{"compound": "conversion of the ring substituent C(CH)(CH3) to C(C)(CH3) in adsorbed cyclo[C(C(CH)(CH3))CHCHC(CH3)CHCH], with release of H* onto Ru(0001)", "method": "harmonic transition-state theory on rev-vdW-DF2", "remark": "this method missed its lab check on barriers", "log10 of the forward rate constant in s⁻¹ (200 °C)": 10.3, "log10 of the forward rate constant in s⁻¹ (300 °C)": 10.9, "log10 of the forward rate constant in s⁻¹ (400 °C)": 11.2, "log10 of the backward rate constant in s⁻¹ (300 °C, per site at unit coverages)": 8.0}